crystal, symmetry, system, theory, "calculated direct gap E_g,dir [eV]"
LiNaH4N2, Fdd2, -, HSEsol, 3.593
CdSb-type ZnSb, -, "(0 1 0) surface, 3.9 Å thin film", PBE, 1.270
Au2MgSiS4, Pmn2_1, -, HSE06@PBE, 2.661
Pb5Se4Te, C2/m, "(1 1 0) surface, 8.2 Å thin film", HSE06@PBE, 1.361